Relaxed structures from a DFT study of In on Si's site at the Si core of the basal 90° Shockley partial in SiC (P63mc)

They can include metastable forms and reference structures, such as a clean host or a free molecule. Learned potentials proposed many of the starting structures, and made any amorphous part.

The defect in the dipole's cell (C448InSi447, charge -1), relaxed in r2SCAN:
896
Lattice="19.5304 -20.1947 -1.4829 17.7455 20.1947 1.5496 0 0 12.3107" pbc="T T T"
C 7.013 -2.978 -0.084
Si 5.335 -2.253 -0.102
C 19.105 -17.971 -0.03
Si 20.9 -17.346 -0.032
C 20.984 -15.451 -0.008
C 15.69 -15.425 -0.008
Si 17.461 -14.804 -0.004
Si 22.775 -14.827 -0.003
C 17.5 -12.908 0.016
C 22.815 -12.922 0.023
Si 15.737 -12.274 0.018
Si 21.041 -12.287 0.022
Si 26.388 -12.314 0.046
C 10.428 -10.41 0.026
C 15.737 -10.394 0.036
C 21.052 -10.391 0.04
Si 13.963 -9.778 0.035
Si 19.272 -9.76 0.041
Si 24.619 -9.746 0.049
C 8.648 -7.948 0.006
Si 10.421 -7.356 0.038
C 31.823 -5.34 0.031
Si 6.935 -4.851 -0.032
Si 28.189 -4.571 0.04
C 33.748 -2.819 -0.002
C 28.192 -2.604 0.011
Si 31.972 -2.166 -0.014
C 26.399 -10.397 0.052
C 13.941 -7.898 0.052
C 19.25 -7.863 0.06
C 24.616 -7.83 0.063
C 29.975 -7.831 0.052
Si 15.696 -7.258 0.061
Si 21.023 -7.229 0.064
Si 26.402 -7.175 0.064
C 10.413 -5.506 0.062
C 15.644 -5.374 0.084
C 20.969 -5.338 0.084
C 26.387 -5.257 0.077
Si 12.139 -4.818 0.085
Si 17.392 -4.727 0.088
Si 22.74 -4.69 0.09
C 12.084 -2.933 0.132
C 17.276 -2.835 0.111
C 22.62 -2.797 0.116
Si 15.481 -2.219 0.122
Si 20.794 -2.185 0.113
Si 26.243 -2.065 0.118
C 15.252 -0.334 0.15
C 20.57 -0.302 0.131
Si 18.767 0.323 0.124
Si 10.321 -2.407 0.156
Si 13.426 0.278 0.197
Si 24.053 0.373 0.177
C 25.85 -0.206 0.257
C 9.897 -0.573 0.452
C 8.311 -0.558 1.101
C 4.44 -2.875 1.449
Si 7.891 -2.39 1.442
C 2.935 -0.318 1.413
Si 4.761 0.293 1.366
C 4.939 2.184 1.431
Si 6.778 2.768 1.439
Si 18.245 -17.334 1.512
C 23.657 -15.471 1.532
C 18.33 -15.441 1.531
Si 14.83 -14.779 1.533
Si 20.109 -14.813 1.535
Si 7.767 -7.349 1.539
C 7.78 -5.492 1.522
C 31.028 -2.797 1.539
Si 2.716 -2.213 1.453
Si 34.675 -2.189 1.531
Si 29.241 -2.078 1.544
C 29.734 -0.295 1.528
C 34.887 -0.294 1.497
Si 36.685 0.331 1.504
Si 31.439 0.362 1.476
C 31.585 2.267 1.511
Si 33.354 2.876 1.52
Si 28.164 3.059 1.541
C 6.82 4.676 1.494
Si 29.946 5.458 1.545
Si 10.43 10.437 1.544
C 15.801 12.306 1.532
C 21.1 12.284 1.535
Si 17.585 12.931 1.529
Si 22.871 12.889 1.536
Si 12.246 12.964 1.53
C 17.647 14.823 1.508
C 22.91 14.765 1.512
Si 14.104 15.479 1.506
Si 19.436 15.452 1.502
C 19.559 17.349 1.471
Si 17.814 17.995 1.473
C 14.857 -12.893 1.553
C 20.152 -12.913 1.557
C 25.488 -12.946 1.577
Si 13.09 -12.27 1.555
Si 18.382 -12.284 1.558
Si 23.712 -12.294 1.568
C 13.088 -10.402 1.571
C 18.388 -10.394 1.576
C 23.725 -10.389 1.583
Si 11.313 -9.804 1.568
Si 16.613 -9.764 1.578
Si 21.942 -9.754 1.583
Si 27.292 -9.747 1.594
C 11.302 -7.942 1.578
C 16.588 -7.874 1.597
C 21.929 -7.85 1.6
C 27.297 -7.821 1.6
Si 13.054 -7.297 1.593
Si 18.352 -7.242 1.602
Si 23.708 -7.207 1.604
Si 29.082 -7.172 1.591
C 13.019 -5.423 1.619
C 18.295 -5.355 1.623
C 23.667 -5.309 1.622
C 29.099 -5.245 1.581
Si 9.543 -4.916 1.602
Si 14.752 -4.752 1.628
Si 20.054 -4.713 1.627
Si 30.938 -4.679 1.567
Si 25.451 -4.64 1.624
C 19.932 -2.82 1.648
C 10.509 2.085 1.648
C 15.935 2.202 1.647
C 21.245 2.231 1.64
C 26.429 2.402 1.634
Si 12.302 2.769 1.646
Si 17.699 2.837 1.636
Si 22.985 2.878 1.638
C 12.236 4.671 1.603
C 17.612 4.726 1.608
C 22.918 4.764 1.607
C 28.167 4.907 1.567
Si 8.626 5.287 1.561
Si 14.019 5.331 1.602
Si 19.378 5.365 1.604
Si 24.663 5.434 1.595
C 8.636 7.218 1.555
C 13.991 7.238 1.578
C 19.338 7.258 1.582
C 24.641 7.307 1.579
C 29.954 7.329 1.564
Si 12.204 7.863 1.57
Si 17.558 7.879 1.577
Si 22.868 7.896 1.578
Si 28.178 7.925 1.568
C 12.207 9.774 1.551
C 17.55 9.77 1.557
C 22.855 9.769 1.562
Si 15.776 10.406 1.551
Si 21.088 10.398 1.556
Si 26.397 10.383 1.567
C 9.559 -3.086 1.666
C 14.651 -2.859 1.659
C 25.355 -2.74 1.655
Si 12.868 -2.26 1.68
Si 18.125 -2.201 1.651
Si 23.492 -2.152 1.657
C 17.915 -0.316 1.664
C 23.216 -0.276 1.704
Si 16.104 0.309 1.679
Si 21.418 0.339 1.672
C 12.576 -0.377 1.762
Si 10.705 0.186 1.892
Si 26.638 0.557 1.862
Si 7.493 0.207 2.748
C 5.623 -0.359 2.876
Si 28.853 0.54 2.862
C 19.107 -17.97 3.049
Si 20.902 -17.346 3.046
Si 6.935 -4.851 3.046
C 7.013 -2.978 2.994
Si 5.335 -2.253 2.975
C 32.283 -0.27 3.018
Si 2.076 0.321 2.961
Si 34.056 0.345 3.043
C 7.686 2.105 2.968
C 2.243 2.213 2.984
Si 4.056 2.826 2.978
Si 5.93 5.333 3.035
C 14.981 14.835 3.049
C 20.291 14.808 3.046
Si 22.071 15.423 3.042
Si 16.781 15.464 3.043
C 16.903 17.361 3.019
C 20.985 -15.451 3.07
C 15.688 -15.425 3.069
Si 17.46 -14.803 3.073
Si 22.776 -14.827 3.075
C 17.499 -12.908 3.093
C 22.815 -12.921 3.101
Si 15.735 -12.277 3.095
Si 21.041 -12.286 3.1
Si 26.389 -12.314 3.124
C 10.429 -10.409 3.105
C 15.736 -10.396 3.113
C 21.052 -10.391 3.118
C 26.399 -10.397 3.129
Si 13.963 -9.778 3.113
Si 19.272 -9.76 3.119
Si 24.619 -9.747 3.126
C 8.648 -7.948 3.084
C 13.941 -7.899 3.13
C 19.25 -7.863 3.138
C 24.616 -7.832 3.14
C 29.975 -7.83 3.131
Si 10.421 -7.355 3.116
Si 15.696 -7.258 3.138
Si 21.023 -7.23 3.142
Si 26.4 -7.177 3.142
C 10.413 -5.506 3.14
C 31.821 -5.329 3.113
Si 28.184 -4.58 3.121
C 33.75 -2.819 3.079
C 28.173 -2.622 3.096
Si 31.981 -2.154 3.064
C 34.21 2.239 3.058
C 29.002 2.4 3.057
Si 9.544 2.693 3.139
Si 30.764 2.939 3.054
C 9.527 4.626 3.118
C 14.933 4.709 3.147
C 20.272 4.739 3.147
C 25.54 4.84 3.137
C 30.81 4.818 3.079
Si 11.319 5.296 3.132
Si 16.708 5.353 3.142
Si 22.029 5.383 3.141
Si 27.294 5.485 3.103
C 11.31 7.218 3.111
C 16.67 7.251 3.119
C 21.993 7.27 3.12
C 27.289 7.344 3.11
Si 9.53 7.865 3.095
Si 14.884 7.871 3.114
Si 20.219 7.884 3.117
Si 25.516 7.919 3.115
C 9.537 9.786 3.084
C 14.883 9.769 3.094
C 20.206 9.768 3.098
C 25.508 9.78 3.107
Si 13.106 10.413 3.089
Si 18.438 10.403 3.092
Si 23.736 10.389 3.099
C 13.13 12.32 3.074
C 18.458 12.299 3.071
C 23.739 12.262 3.08
Si 14.921 12.941 3.068
Si 20.234 12.919 3.069
C 15.644 -5.374 3.162
C 20.968 -5.339 3.161
C 26.384 -5.259 3.154
Si 12.139 -4.818 3.162
Si 17.392 -4.727 3.166
Si 22.739 -4.691 3.166
C 12.084 -2.933 3.209
C 17.275 -2.835 3.188
C 22.619 -2.798 3.191
Si 10.321 -2.407 3.234
Si 15.481 -2.219 3.2
Si 20.793 -2.186 3.188
Si 26.231 -2.075 3.199
C 15.251 -0.334 3.226
C 20.569 -0.303 3.205
Si 18.766 0.323 3.2
C 13.243 2.17 3.198
C 18.601 2.215 3.178
C 23.863 2.263 3.183
Si 15.017 2.818 3.181
Si 20.354 2.852 3.173
Si 25.568 2.975 3.168
Si 13.426 0.279 3.274
Si 24.047 0.37 3.256
C 25.842 -0.218 3.353
C 9.897 -0.573 3.53
C 8.31 -0.557 4.178
C 29.628 -0.188 4.435
Si 4.762 0.293 4.443
C 4.441 -2.875 4.526
Si 7.891 -2.39 4.52
Si 2.717 -2.213 4.53
C 2.937 -0.318 4.49
Si 31.42 0.381 4.525
C 4.94 2.184 4.508
Si 6.778 2.768 4.516
C 19.56 17.349 4.549
C 18.013 19.891 4.525
Si 18.244 -17.335 4.59
C 23.658 -15.471 4.61
C 18.328 -15.441 4.609
Si 14.829 -14.779 4.612
Si 20.109 -14.813 4.612
C 14.856 -12.894 4.631
C 20.151 -12.913 4.634
Si 13.089 -12.273 4.633
Si 18.381 -12.284 4.636
Si 23.712 -12.294 4.645
C 13.088 -10.404 4.648
Si 11.314 -9.803 4.646
Si 7.767 -7.349 4.616
C 7.78 -5.492 4.599
Si 30.928 -4.661 4.645
C 31.005 -2.761 4.615
Si 34.678 -2.187 4.61
Si 29.211 -2.045 4.593
C 34.901 -0.294 4.583
Si 36.694 0.332 4.587
C 31.586 2.275 4.588
Si 33.358 2.879 4.598
Si 28.162 3.025 4.611
C 6.82 4.676 4.572
C 28.173 4.877 4.626
Si 8.626 5.287 4.639
Si 29.945 5.451 4.622
C 8.636 7.218 4.633
C 29.952 7.324 4.641
Si 12.204 7.863 4.648
Si 28.178 7.927 4.646
C 12.207 9.774 4.63
C 17.55 9.77 4.635
C 22.855 9.769 4.64
Si 10.43 10.437 4.622
Si 15.776 10.406 4.629
Si 21.088 10.398 4.634
Si 26.397 10.383 4.644
C 15.802 12.307 4.61
C 21.1 12.284 4.612
Si 17.585 12.931 4.607
Si 22.871 12.889 4.613
Si 12.245 12.969 4.611
C 17.648 14.823 4.586
C 22.91 14.765 4.59
Si 14.105 15.481 4.586
Si 19.437 15.452 4.58
Si 17.815 17.995 4.551
C 25.488 -12.945 4.655
C 18.388 -10.394 4.654
C 23.725 -10.39 4.661
Si 16.613 -9.765 4.655
Si 21.942 -9.754 4.661
Si 27.292 -9.747 4.672
C 11.303 -7.941 4.656
C 16.588 -7.875 4.674
C 21.928 -7.851 4.678
C 27.297 -7.821 4.678
Si 13.054 -7.297 4.671
Si 18.352 -7.243 4.679
Si 23.707 -7.208 4.682
Si 29.082 -7.172 4.669
C 13.019 -5.423 4.697
C 18.294 -5.355 4.7
C 23.665 -5.311 4.7
C 29.097 -5.243 4.659
Si 9.543 -4.916 4.68
Si 14.753 -4.752 4.706
Si 20.054 -4.713 4.704
Si 25.447 -4.644 4.702
C 9.559 -3.086 4.744
C 14.651 -2.859 4.737
C 19.931 -2.821 4.724
C 25.349 -2.746 4.733
Si 18.124 -2.201 4.727
Si 23.486 -2.155 4.734
C 17.912 -0.316 4.739
Si 21.412 0.339 4.747
C 10.509 2.085 4.726
C 15.934 2.202 4.724
C 21.243 2.231 4.716
C 26.424 2.395 4.711
Si 12.302 2.769 4.724
Si 17.697 2.837 4.713
Si 22.983 2.878 4.714
C 12.236 4.671 4.681
C 17.611 4.726 4.685
C 22.915 4.764 4.684
Si 14.02 5.331 4.68
Si 19.377 5.366 4.681
Si 24.66 5.434 4.672
C 13.991 7.238 4.656
C 19.337 7.259 4.659
C 24.639 7.306 4.656
Si 17.558 7.879 4.655
Si 22.867 7.896 4.656
Si 12.868 -2.26 4.758
C 12.576 -0.377 4.84
C 23.208 -0.278 4.778
Si 16.102 0.309 4.755
Si 26.621 0.547 4.942
Si 10.705 0.186 4.97
Si 7.493 0.207 5.826
Si 28.831 0.556 5.909
C 5.623 -0.359 5.954
Si 2.08 0.321 6.04
C 7.686 2.105 6.046
C 19.107 -17.97 6.125
Si 20.902 -17.346 6.123
C 20.985 -15.451 6.147
C 15.687 -15.425 6.147
Si 6.936 -4.851 6.123
C 7.013 -2.978 6.072
Si 5.335 -2.253 6.053
Si 31.971 -2.148 6.143
C 32.248 -0.264 6.075
Si 34.043 0.346 6.112
C 2.245 2.213 6.062
C 34.207 2.239 6.135
C 29 2.404 6.132
Si 4.056 2.827 6.056
Si 30.761 2.941 6.134
Si 5.93 5.333 6.112
C 18.459 12.299 6.149
Si 14.922 12.943 6.146
Si 20.234 12.919 6.147
C 14.981 14.837 6.128
C 20.292 14.807 6.124
Si 22.072 15.423 6.12
Si 16.782 15.464 6.122
C 16.904 17.361 6.097
Si 17.459 -14.804 6.151
Si 22.776 -14.827 6.153
C 17.498 -12.908 6.171
C 22.815 -12.921 6.178
Si 15.734 -12.278 6.173
Si 21.041 -12.287 6.177
Si 26.389 -12.314 6.201
C 10.429 -10.41 6.18
C 15.736 -10.396 6.19
C 21.052 -10.391 6.195
C 26.399 -10.397 6.207
Si 13.962 -9.779 6.19
Si 19.272 -9.76 6.197
Si 24.619 -9.747 6.204
C 8.648 -7.948 6.161
C 13.941 -7.899 6.208
C 19.25 -7.864 6.215
C 24.616 -7.831 6.218
C 29.975 -7.829 6.208
Si 10.421 -7.355 6.194
Si 15.696 -7.258 6.216
Si 21.022 -7.23 6.22
Si 26.401 -7.177 6.219
C 10.413 -5.506 6.218
C 15.644 -5.374 6.24
C 20.967 -5.339 6.239
C 26.384 -5.259 6.231
C 31.816 -5.319 6.187
Si 12.139 -4.818 6.24
Si 17.392 -4.727 6.244
Si 22.737 -4.692 6.244
Si 28.182 -4.573 6.194
C 33.743 -2.813 6.154
C 28.169 -2.603 6.161
Si 9.544 2.693 6.217
Si 20.351 2.852 6.249
Si 25.564 2.971 6.247
C 9.527 4.626 6.196
C 14.934 4.709 6.225
C 20.27 4.739 6.224
C 25.539 4.836 6.212
C 30.809 4.818 6.157
Si 11.319 5.296 6.21
Si 16.708 5.353 6.22
Si 22.026 5.384 6.218
Si 27.298 5.467 6.175
C 11.31 7.218 6.188
C 16.67 7.251 6.197
C 21.992 7.27 6.198
C 27.292 7.331 6.182
Si 9.53 7.865 6.173
Si 14.884 7.871 6.192
Si 20.218 7.884 6.195
Si 25.517 7.915 6.191
C 9.537 9.786 6.161
C 14.883 9.769 6.172
C 20.206 9.768 6.176
C 25.51 9.777 6.184
Si 13.105 10.414 6.166
Si 18.438 10.403 6.17
Si 23.737 10.388 6.176
C 13.13 12.323 6.151
C 23.739 12.262 6.157
C 12.084 -2.933 6.287
C 17.276 -2.834 6.266
C 22.614 -2.8 6.267
Si 10.321 -2.407 6.312
Si 15.481 -2.218 6.277
Si 20.789 -2.186 6.265
Si 26.221 -2.074 6.275
C 15.252 -0.333 6.305
C 20.559 -0.303 6.278
Si 18.761 0.323 6.275
Si 24.031 0.369 6.33
C 13.243 2.17 6.276
C 18.598 2.216 6.255
C 23.858 2.263 6.258
Si 15.017 2.818 6.259
C 25.82 -0.221 6.424
Si 13.426 0.278 6.352
C 9.897 -0.573 6.608
C 8.311 -0.557 7.256
C 29.607 -0.184 7.458
Si 4.762 0.293 7.522
C 4.441 -2.875 7.604
Si 7.891 -2.39 7.598
Si 2.717 -2.214 7.608
C 2.937 -0.318 7.57
C 34.902 -0.293 7.647
Si 31.407 0.382 7.597
C 4.94 2.184 7.586
Si 6.778 2.768 7.594
C 6.82 4.676 7.65
C 19.562 17.348 7.627
Si 17.818 17.995 7.629
C 18.022 19.891 7.604
Si 18.243 -17.334 7.667
C 23.657 -15.471 7.688
C 18.329 -15.441 7.686
Si 14.826 -14.782 7.691
Si 20.109 -14.813 7.689
C 14.855 -12.895 7.709
C 20.151 -12.913 7.712
C 25.488 -12.946 7.733
Si 13.089 -12.272 7.711
Si 18.382 -12.284 7.713
Si 23.712 -12.295 7.723
C 13.088 -10.404 7.725
C 18.388 -10.394 7.731
C 23.725 -10.39 7.738
Si 11.313 -9.805 7.723
Si 16.613 -9.764 7.732
Si 21.942 -9.755 7.738
Si 27.291 -9.746 7.749
C 11.302 -7.942 7.733
Si 7.767 -7.349 7.694
Si 13.054 -7.297 7.748
Si 29.082 -7.171 7.745
C 7.78 -5.493 7.677
C 29.095 -5.241 7.733
Si 30.926 -4.657 7.724
C 31 -2.757 7.694
Si 34.677 -2.186 7.686
Si 29.205 -2.039 7.664
Si 36.694 0.332 7.658
C 31.581 2.274 7.665
Si 33.354 2.878 7.676
Si 28.159 3.015 7.698
C 28.172 4.869 7.704
Si 8.626 5.287 7.716
Si 24.657 5.437 7.746
Si 29.943 5.447 7.703
C 8.636 7.218 7.711
C 13.991 7.238 7.734
C 19.337 7.258 7.737
C 24.638 7.308 7.731
C 29.951 7.321 7.719
Si 12.203 7.863 7.725
Si 17.558 7.879 7.733
Si 22.866 7.897 7.733
Si 28.177 7.925 7.72
C 12.207 9.774 7.707
C 17.55 9.77 7.713
C 22.854 9.77 7.718
Si 10.43 10.438 7.7
Si 15.777 10.406 7.707
Si 21.088 10.398 7.711
Si 26.397 10.383 7.722
C 15.802 12.307 7.687
C 21.1 12.285 7.69
Si 17.586 12.931 7.684
Si 22.871 12.888 7.691
Si 12.244 12.974 7.686
C 17.649 14.822 7.663
C 22.91 14.765 7.667
Si 14.102 15.485 7.662
Si 19.438 15.452 7.658
C 16.588 -7.874 7.751
C 21.927 -7.851 7.755
C 27.297 -7.821 7.755
Si 18.352 -7.242 7.757
Si 23.706 -7.209 7.76
C 13.019 -5.423 7.775
C 18.295 -5.354 7.778
C 23.663 -5.312 7.777
Si 9.543 -4.916 7.758
Si 14.753 -4.752 7.783
Si 20.054 -4.713 7.783
Si 25.444 -4.647 7.779
C 9.559 -3.086 7.822
C 14.651 -2.859 7.815
C 19.932 -2.82 7.804
C 25.341 -2.752 7.806
Si 12.868 -2.26 7.836
Si 18.125 -2.2 7.806
Si 23.479 -2.155 7.809
C 17.915 -0.315 7.819
C 23.179 -0.28 7.843
Si 16.104 0.309 7.834
Si 21.398 0.339 7.818
C 10.509 2.085 7.804
C 15.934 2.202 7.803
C 21.237 2.231 7.791
C 26.419 2.389 7.785
Si 12.303 2.769 7.802
Si 17.698 2.837 7.791
Si 22.977 2.88 7.789
C 12.236 4.671 7.759
C 17.612 4.726 7.764
C 22.913 4.765 7.759
Si 14.02 5.331 7.757
Si 19.377 5.365 7.759
C 12.576 -0.377 7.918
Si 10.705 0.186 8.047
Si 26.601 0.533 8.005
Si 7.493 0.207 8.903
C 5.623 -0.359 9.032
Si 28.813 0.519 8.987
C 7.013 -2.978 9.149
Si 5.335 -2.253 9.131
C 32.279 -0.262 9.129
Si 2.076 0.321 9.118
C 7.686 2.105 9.124
C 2.243 2.213 9.14
Si 4.056 2.826 9.133
C 19.105 -17.971 9.203
Si 20.9 -17.346 9.201
C 20.984 -15.451 9.225
C 15.688 -15.426 9.224
Si 17.459 -14.804 9.227
Si 22.775 -14.827 9.231
C 17.499 -12.908 9.248
Si 15.736 -12.275 9.25
C 8.648 -7.948 9.239
Si 6.936 -4.851 9.201
C 33.746 -2.816 9.227
C 28.155 -2.623 9.226
Si 31.972 -2.145 9.222
Si 34.053 0.348 9.178
C 34.209 2.24 9.211
C 28.993 2.382 9.218
Si 30.753 2.932 9.216
C 30.806 4.813 9.236
Si 5.93 5.333 9.19
Si 27.293 5.478 9.246
C 9.537 9.786 9.239
C 14.883 9.769 9.249
Si 13.105 10.414 9.242
Si 18.438 10.403 9.248
C 13.13 12.323 9.225
C 18.459 12.298 9.227
C 23.739 12.262 9.235
Si 14.922 12.943 9.222
Si 20.235 12.919 9.225
C 14.981 14.837 9.203
C 20.292 14.807 9.202
Si 22.072 15.423 9.197
Si 16.782 15.464 9.198
C 16.904 17.361 9.172
C 22.815 -12.921 9.256
Si 21.041 -12.287 9.255
Si 26.388 -12.314 9.279
C 10.428 -10.411 9.258
C 15.736 -10.394 9.267
C 21.052 -10.391 9.273
C 26.399 -10.397 9.285
Si 13.963 -9.778 9.268
Si 19.272 -9.76 9.274
Si 24.619 -9.747 9.282
C 13.941 -7.898 9.285
C 19.25 -7.863 9.293
C 24.614 -7.833 9.296
C 29.975 -7.829 9.285
Si 10.421 -7.356 9.271
Si 15.697 -7.258 9.293
Si 21.023 -7.23 9.298
Si 26.399 -7.178 9.297
C 10.413 -5.506 9.295
C 15.645 -5.374 9.317
C 20.968 -5.338 9.317
C 26.38 -5.262 9.309
C 31.819 -5.328 9.26
Si 12.139 -4.818 9.317
Si 17.393 -4.727 9.321
Si 22.739 -4.69 9.323
Si 28.176 -4.579 9.267
C 17.276 -2.834 9.344
C 22.619 -2.797 9.349
Si 20.793 -2.185 9.345
Si 26.214 -2.077 9.344
C 18.6 2.216 9.334
C 23.849 2.264 9.329
Si 9.544 2.693 9.294
Si 15.018 2.818 9.337
Si 20.353 2.852 9.329
Si 25.554 2.982 9.317
C 9.527 4.626 9.274
C 14.934 4.709 9.302
C 20.272 4.739 9.303
C 25.535 4.845 9.282
Si 11.319 5.296 9.288
Si 16.708 5.353 9.298
Si 22.028 5.383 9.297
C 11.31 7.218 9.266
C 16.67 7.251 9.275
C 21.993 7.27 9.276
C 27.289 7.34 9.254
Si 9.53 7.865 9.25
Si 14.884 7.871 9.269
Si 20.219 7.884 9.273
Si 25.516 7.917 9.267
C 20.207 9.768 9.253
C 25.508 9.779 9.261
Si 23.736 10.388 9.254
C 12.084 -2.933 9.365
Si 10.321 -2.407 9.389
Si 15.482 -2.219 9.355
C 15.252 -0.333 9.383
C 20.567 -0.302 9.363
C 25.749 -0.236 9.448
Si 13.426 0.278 9.43
Si 18.765 0.323 9.357
Si 24 0.369 9.387
C 13.243 2.17 9.353
C 9.898 -0.573 9.685
C 8.311 -0.558 10.334
C 29.734 -0.334 10.353
C 2.936 -0.318 10.647
Si 4.761 0.293 10.599
Si 31.414 0.36 10.647
Si 18.24 -17.336 10.744
C 4.44 -2.875 10.682
Si 7.891 -2.39 10.675
Si 2.716 -2.213 10.686
Si 29.243 -2.078 10.697
C 34.887 -0.294 10.73
Si 36.685 0.331 10.739
C 4.939 2.184 10.664
C 31.578 2.264 10.743
Si 6.778 2.768 10.672
C 6.82 4.676 10.727
C 17.648 14.823 10.741
C 22.91 14.765 10.745
Si 14.103 15.484 10.738
Si 19.437 15.452 10.735
C 19.56 17.349 10.704
Si 17.815 17.995 10.706
C 18.014 19.891 10.682
C 23.657 -15.471 10.765
C 18.328 -15.442 10.764
Si 14.836 -14.769 10.767
Si 20.108 -14.813 10.767
C 14.862 -12.885 10.786
C 20.151 -12.913 10.789
C 25.488 -12.946 10.81
Si 13.092 -12.271 10.787
Si 18.382 -12.284 10.791
Si 23.712 -12.295 10.801
C 13.088 -10.402 10.803
C 18.388 -10.394 10.809
C 23.725 -10.39 10.816
Si 11.313 -9.805 10.801
Si 16.613 -9.765 10.81
Si 21.942 -9.754 10.816
Si 27.291 -9.746 10.827
C 11.302 -7.942 10.811
C 16.588 -7.874 10.829
C 21.928 -7.85 10.833
C 27.297 -7.821 10.833
Si 7.767 -7.349 10.772
Si 13.054 -7.297 10.826
Si 18.352 -7.242 10.835
Si 23.708 -7.207 10.838
Si 29.081 -7.171 10.823
C 7.78 -5.493 10.755
C 29.097 -5.242 10.81
Si 9.543 -4.916 10.835
Si 30.937 -4.678 10.802
C 31.029 -2.799 10.772
Si 34.673 -2.188 10.762
C 26.401 2.413 10.849
Si 33.349 2.874 10.752
Si 28.151 3.038 10.772
C 12.236 4.671 10.836
C 17.612 4.726 10.842
C 22.918 4.764 10.84
C 28.164 4.895 10.768
Si 8.626 5.287 10.794
Si 14.02 5.331 10.835
Si 19.378 5.365 10.837
Si 24.663 5.433 10.827
Si 29.942 5.452 10.781
C 8.636 7.218 10.788
C 13.991 7.238 10.811
C 19.338 7.258 10.815
C 24.64 7.306 10.811
C 29.953 7.326 10.796
Si 12.203 7.863 10.802
Si 17.558 7.879 10.811
Si 22.868 7.896 10.811
Si 28.177 7.924 10.798
C 12.207 9.774 10.784
C 17.55 9.77 10.79
C 22.855 9.769 10.795
Si 10.43 10.438 10.777
Si 15.777 10.406 10.784
Si 21.088 10.397 10.789
Si 26.397 10.382 10.799
C 15.802 12.306 10.764
C 21.1 12.284 10.768
Si 17.585 12.931 10.762
Si 22.871 12.888 10.769
Si 12.245 12.97 10.761
C 13.019 -5.423 10.852
C 18.295 -5.354 10.856
C 23.666 -5.309 10.856
Si 14.753 -4.752 10.861
Si 20.055 -4.712 10.86
Si 25.449 -4.642 10.859
C 9.559 -3.086 10.899
C 14.651 -2.859 10.892
C 19.933 -2.82 10.882
C 25.353 -2.743 10.891
Si 12.868 -2.26 10.913
Si 18.125 -2.201 10.884
Si 23.489 -2.151 10.892
C 17.915 -0.316 10.898
C 23.207 -0.275 10.938
Si 16.104 0.309 10.912
Si 21.412 0.34 10.907
C 10.509 2.085 10.881
C 15.935 2.202 10.881
C 21.242 2.231 10.873
Si 12.303 2.769 10.879
Si 17.699 2.837 10.869
Si 22.984 2.877 10.87
C 12.576 -0.377 10.996
Si 26.535 0.545 10.96
Si 10.705 0.186 11.125
Si 7.493 0.207 11.981
C 5.622 -0.359 12.109
In 28.77 0.454 12.088
C 32.232 -0.276 12.225
Si 2.075 0.321 12.195
C 7.685 2.105 12.201
C 2.243 2.213 12.217
Si 4.055 2.826 12.211
Si 34.029 0.342 12.263
C 34.203 2.236 12.289
C 28.995 2.571 12.306
Si 30.756 2.956 12.291
C 30.826 4.838 12.314
Si 5.929 5.333 12.268
Si 27.299 5.474 12.33
C 11.31 7.218 12.343
C 27.292 7.337 12.337
Si 9.53 7.865 12.328
Si 14.884 7.871 12.347
Si 25.518 7.916 12.346
C 9.537 9.786 12.316
C 14.883 9.769 12.326
C 20.207 9.768 12.331
C 25.509 9.778 12.34
Si 13.106 10.413 12.32
Si 18.438 10.403 12.325
Si 23.737 10.388 12.332
C 13.13 12.32 12.303
C 18.458 12.299 12.304
C 23.739 12.262 12.313
Si 14.921 12.942 12.3
Si 20.234 12.919 12.302
C 14.98 14.836 12.28
C 20.291 14.808 12.279
Si 22.071 15.423 12.275
Si 16.781 15.464 12.276
C 16.902 17.361 12.25
C 13.243 2.17 12.431
C 18.601 2.216 12.412
C 23.86 2.263 12.416
Si 9.544 2.693 12.372
Si 15.018 2.818 12.414
Si 20.354 2.852 12.407
Si 25.566 2.972 12.397
C 9.527 4.626 12.351
C 14.934 4.709 12.38
C 20.273 4.739 12.38
C 25.543 4.839 12.369
Si 11.319 5.296 12.365
Si 16.708 5.353 12.375
Si 22.03 5.382 12.375
C 16.67 7.251 12.352
C 21.994 7.27 12.354
Si 20.219 7.884 12.35
C 18.013 19.891 13.759
